Calculated properties

zinc-blende GaAs [F-43m], B on Ga's site next to Ga on As's site, charge -1, spin 1/2, about Cs symmetry, nucleus: As with 4 Ga at 2.45 to 2.51 Å, 3.95 Å from the atom with the most spin, mean of 2 alike
functional: DFT-HSE06
remark: the isotropic part lacks core polarization; in a test radical the isotropic part was over 25% off the all-electron value
Fermi contact hyperfine constant of ⁷⁵As: 103 MHz
⁷⁵As anisotropic hyperfine constant b (A∥ = a + 2b): 27.2 MHz